1. a-In–Ga–Zn–O with cation ratio In:Ga:Zn = 1:1:2, O atom (neighbours Ga at 1.86 Å (which has 4 O), Zn at 1.92 Å (4 O), In at 2.16 Å (6 O); 2.36 Å from the defect) at interstitial H (charge -1; as H on metal; nearest metals Zn at 1.6 Å, Ga at 1.8 Å, Zn at 2.9 Å, Ga at 3.0 Å and Ga at 3.3 Å): HSE06 ΔSCF on r2SCAN geometries (remark: not checked against measurements; a learned potential made the glass; usually not the lowest form at this charge; includes a lasting rearrangement of the glass; without the cell's charged background, about 0.2 eV higher per unit of positive charge) EB(O 1s) − ⟨EB(O 1s, defect-free film)⟩ -1.08 eV
2. hafnium(III) nitride (No. 225), vacancy-mediated migration of Pd, Hf-substitutional, in a pair with V_Hf, rich limits at Δμi = 0 or zero vacancy formation energy, whichever is reached first, without other compounds: r2SCAN (remark: this method missed its lab check; diffusion in real samples may be far faster) activation energy for diffusion including vacancy formation in the hafnium-rich limit 3.93 eV, activation energy for diffusion including vacancy formation in the nitrogen-rich limit 3.04 eV
3. bare Mo(110) surface, ordered monolayer of the thiol C6HF5S (R-SH → RS* + ½ H2, R = pentafluorophenyl), molecular coverage 3.58 nm⁻², 2 per periodic cell: rev-vdW-DF2 (remark: this kind of calculation missed its lab check) height of the monolayer's topmost atom above that of the uncoated surface, excluding hydrogen atoms 7.4 Å
4. freestanding (0001)-oriented α-Al₂O₃ (corundum structure, R3̄c) film 7 cation layers thick, indices on the 4.8×4.8×13.0 Å cell, (2×2) cell, no passivation, 1 substitutional Ga on Al per 78 Å² supercell, dopants at mid-slab: r2SCAN+rVV10 (remark: not checked against measurements; the k-mesh can miss a band edge) E_vac − E_VBM at the surface with the higher E_vac 6.67 eV, lower of the two faces' vacuum levels minus the valence band edge energy 6.59 eV, electron affinity χ on the side with the higher vacuum level 1.31 eV, electron affinity of the surface with the lower vacuum level 1.23 eV, theoretical Eg (counting any surface states) 5.36 eV
5. aqueous cleavage of the Si-O bond of Si(OH)3-OSO2OH (a cluster model of SiO2 in sulfuric acid) by H2PO4⁻, associative pathway, 3 additional explicit waters, etchant concentration 1 mol/L: B3LYP-D4/C-PCM (remark: this method missed its lab check) G(top) − G(bottom) at 25 °C for the two points that set the ωB97M-V barrier 32.6 kJ/mol
6. gaseous Nb(SiMe3)Cl4, name: tetrachloro(trimethylsilyl)niobium: ωB97X-D3(BJ) Nb–Si separation 2.633 Å, shortest centre–ligand Nb–Cl bond distance 2.263 Å, longest center-to-ligand Nb–Cl distance 2.302 Å, narrowest Cl–Nb–Cl angle 94 degrees, largest chlorine–niobium–chlorine bond angle 159 degrees, minimum Cl-Nb-Si angle 78 degrees
7. Si-rich a-SiN:H with 13 at.% H (Si₅₂N₅₆H₁₆ model), one H2 molecule, at one cell's bottleneck, in a ring of 7 Si and 6 N atoms, centred 1.87 Å from the nearest atom of the undisturbed glass, closest contact H to Si 1.97 Å: PBE0-D3(BJ) on r2SCAN+rVV10 geometries (remark: not checked against measurements; the glass is a bond-switching model) permeation barrier (highest point on the lowest-barrier path through the glass, relative to the free gas) 1.43 eV, diffusion activation energy ED (maximum along the most favourable pathway through the glass, measured from the most stable site) 1.48 eV
8. MoN (Pnma), dissolved La, rich limits set by the pure elements or spontaneous vacancies, ignoring other compounds: optB86b-vdW on r2SCAN geometries (remark: the same calculation in r2SCAN missed its lab check; the perfect host can distort, which makes this less sure; this route is in doubt) equilibrium activation energy for diffusion by the Mo vacancy mechanism, relative to its most stable site (Mo-rich limit) 3.10 eV, Q (V_Mo mechanism, equilibrium, N-rich, from the most stable site) 2.02 eV
9. the aqueous cleavage of the Si-O bond of SiF3-OSi(OH)3 (a cluster model of SiO2) by HF2⁻, 6 further explicit waters, etchant at 1 mol/L, associative path: ωB97M-V/SMD//B3LYP-D4 (remark: this method missed its lab check) maximum Gibbs energy rise from the reactants or any on- or off-path minimum to a later transition state at 25 °C 28.5 kJ/mol, log₁₀(k_TST/s⁻¹) per bond (25 °C, [etchant] = 1 M) 7.8
10. GaAlSb2 (P-4m2), interstitial Ta, an ordered alloy, in the growth that favours it most, with chemical potentials relative to the elements of -0.41 eV for Ta: r2SCAN+rVV10 with HSE06 band edges (remark: a lower state may be missing; the defect may not keep this charge in a larger cell; not checked against measurements) defect formation energy at the valence band maximum (q = -2) 7.02 eV
11. Si₀.₅Ge₀.₅(100) bearing OH at the Si end and H at the Ge end of each dimer, zigzagging along the dimer row, band of the Ge-H stretch of GeH bonded to Ge and two Si (one mode per cell) at the reacting site after the step O-H* + SiMe3(NMe2) → O-SiMe3* + HNMe2, A_cell = 1.2 nm²: PBEsol (remark: not checked against measurements; one random arrangement of the alloy; the product may have lower forms) IR intensity per cell with the field normal to the surface 23 km/mol
12. c-indium sesquioxide, Zr_In–Oᵢ complex, charge 0, spin 1/2, on the In site with 6 O at a mean 2.19 Å, about C1 symmetry, nucleus: O with 3 In at 2.11 to 2.23 Å and 1 Zr at 2.18 Å, 2.49 Å from the atom with the most spin: HSE06 (remark: this charge is never the stable one) ¹⁷O hyperfine coupling (Axx + Ayy + Azz)/3 -6.95 MHz, uniaxial hyperfine constant b of the oxygen-17 nucleus (A∥ = a + 2b) -4.39 MHz, Voronoi atomic spin population ρ 0.022 electrons, PAW-sphere s spin population of the atom 0.001 electrons, atomic p spin population ρp (PAW sphere) 0.021 electrons
13. a-In–Ga–Zn–O with cation ratio In:Ga:Zn = 1:2:1, In atom (bonded to 6 O; 3.07 Å from the defect) at an O vacancy with one H 3.5 Å away (charge -1; as H on metal; the missing O was bonded to 1 In and 2 Ga; the metals nearest to the vacant site are In at 1.5 Å, Ga at 1.7 Å, In at 2.6 Å, Ga at 2.9 Å and Ga at 3.2 Å): r2SCAN (remark: not checked against measurements; a learned potential made the glass; metals trap two of the electrons, and in HSE06 such forms are almost never as stable as charge +1; without the cell's charged background, about 0.2 eV higher per unit of positive charge; with the core hole its sign may differ) initial-state In 1s core-level shift (CLS) from the mean In binding energy in the defect-free film -0.42 eV, In 1s binding energy shift without final-state effects, relative to the same atom in the absence of the defect -0.11 eV
14. amorphous Na2Si2O5, one N2 molecule, at one cell's bottleneck, centred 0.74 Å from the nearest atom of the undisturbed glass, closest contact N to Na 2.34 Å, at the transition state: r2SCAN+rVV10 (remark: a learned potential made the glass; bonds of the glass change; what the saddle joins is unconfirmed; the barrier is only a lower bound for its path; one of the path's saddles is unconfirmed, so the barrier may be too low; a lower path may be missing) QTAIM charge of the molecule -0.06 e, intramolecular bond length 1.114 Å, largest single-atom displacement of the glass network 1.73 Å, strain energy stored in the glass 0.96 eV
15. Al-Hf compound Al₃Hf (No. 139), free-standing [110] nanowire (d = 0.48 nm), D022 structure, 6 atoms per repeat (Al₄Hf₂), competing spin state with local moments up to 0.46 μB and a total of 0.89 μB: r2SCAN (remark: partly reconstructed from the ideal cut; magnetic here, unlike the bulk, perhaps spuriously) energy per 6-atom cell above the magnetic state with local moments of up to 0.46 μB totaling 0.89 μB 0.001 eV
16. the gas-phase protolysis Sc(OH)Br2 + H2O → Sc(OH)2Br + HBr: collision-limit rate theory on PBE0-D3(BJ)//ωB97X-D3(BJ) (remark: the same calculation in ωB97M-V missed its lab check on rates; no saddle was found, and the real rate may be far lower; the pair may be trapped as a complex) common logarithm of an upper bound on the second-order rate coefficient in cm³ molecule⁻¹ s⁻¹ at 100 °C in the infinite-pressure limit -15.1, common logarithm of an upper bound on the second-order rate coefficient in cm³ molecule⁻¹ s⁻¹ at 200 °C in the infinite-pressure limit -13.8, common logarithm of an upper bound on the second-order rate coefficient in cm³ molecule⁻¹ s⁻¹ at 300 °C in the infinite-pressure limit -12.9, common logarithm of an upper bound on the second-order rate coefficient in cm³ molecule⁻¹ s⁻¹ at 400 °C in the infinite-pressure limit -12.2
17. am-Ga₂O₃, O atom (bonded to 3 Ga at 1.82 to 1.94 Å) (the higher in coupling of 2 such), quenched sample no. 8, free of defects: LAK on r2SCAN geometries (remark: such values missed their lab check; a learned potential made the glass) nuclear quadrupole coupling constant C_Q of ¹⁷O 6.32 MHz
18. amorphous In-Ga oxide (In:Ga = 1:2), O atom (bonded to 1 In and 2 Ga; to 1 In and 3 Ga without the defect; 3.22 Å from the defect) at an O vacancy (charge 0; the missing O was bonded to 2 In and 1 Ga; nearest metals In at 1.6 Å, Ga at 1.8 Å, In at 2.7 Å, Ga at 3.0 Å and Ga at 3.3 Å): r2SCAN (remark: such values missed their lab check; a learned potential made the glass) nuclear quadrupole coupling constant C_Q of ¹⁷O -2.58 MHz, EFG tensor asymmetry 0.74
19. hydroxylated monoclinic ZrO2(001), with 7.5 bridging OH per nm², surface O atom (bonded to 2 Zr, and to Hf of the adsorbate; 0.7 Å below the adsorbate-free surface's top heavy atom) beside the adsorbed product of the step O-Hf(C5H5)(NMe2)2* + H2O → O-Hf(C5H5)(NMe2)(OH)* + HNMe2 (earlier: HfCp(NMe2)3 binds at O-H and loses NMe2 as HNMe2), coverage 0.93 per nm²: r2SCAN+rVV10 (remark: the product may have lower forms) minimum O–Zr bond length 2.06 Å, largest bond length d(O–Zr) 2.19 Å, length of the O-Hf bond to the adsorbed species 2.11 Å
20. HfO₂ with the monoclinic P21/c structure, Sc acceptors on 12.5% of the cation sublattice, O-site vacancies (3.12%) providing charge compensation, epitaxially strained to the (001) plane of the polar phase at 0% biaxial strain, in its own lowest-energy orientation, single Hf₂₈Sc₄O₆₂ SQS: r2SCAN+rVV10 (remark: not checked against measurements) ⟨ε^S⟩, static relative permittivity 16.7, static ε^S33 in the film frame, long axis along the normal and twofold axis in the plane 14.8, average ion-clamped dielectric constant ε∞ 4.52, ε_min^S (static, smallest principal value) 14.3, middle principal static relative permittivity at fixed strain 17.9, largest principal static εr at constant strain 17.9
21. a free-standing (0001) film of 10 cation layers cut from wurtzite (P63mc) ZnO, 2×2 cell, with 2 × (F⁻ added on the positive face and H⁺ added on the negative face) per 36 Å² cell: r2SCAN+rVV10 (remark: not checked against measurements) surface formation energy (mean of both faces, relative to the crystal and free HF at 0 K) 0.46 J m⁻², energy relative to bulk wurtzite (P63mc) and isolated HF at 0 K 51.5 meV per cation, reaction energy ΔE per +/− charge pair deposited on the surfaces of the adsorbate-free slab, with HF as reactant (negative if downhill) -3.832 eV
22. HCO/Ir(111) with 1.9 EtCp nm⁻² preadsorbed, lateral cell area: 1.61 nm²: r2SCAN+rVV10//rev-vdW-DF2 (remark: the same calculation in rev-vdW-DF2 missed its lab check on clean surfaces) energy of formation from CH₄(g), H₂O(g) and H₂(g) 1.32 eV
23. aqueous reaction [Au(H₂O)₄]3+ + C₁₀H₁₂N₂O₈4- ⇄ [Au(C₁₀H₁₃N₂O₈)(OH)]- + 3 H₂O, ligand, in any protonation state: ethylenediaminetetraacetate: ωB97M-V/SMD//B3LYP-D4 with 12 explicit outer waters (remark: this method missed its lab check; the method's mean absolute error on like measurements is 2.5 log units) log10 of the association constant at 25 °C 42.4, standard Gibbs free energy of reaction at 25 °C -241.9 kJ/mol
24. regular Si atom (as a self-trapping site) near the interface of Si4O5N2 on Si(001), 1.8 Å into the amorphous Si4O5N2 from interface 1, at a site bonded to 4 N, Fermi level at the VBM of Si: HISS (remark: one site in one model; not checked against measurements) relative formation energy at q = 0, referenced to the neutral site as built 0.00 eV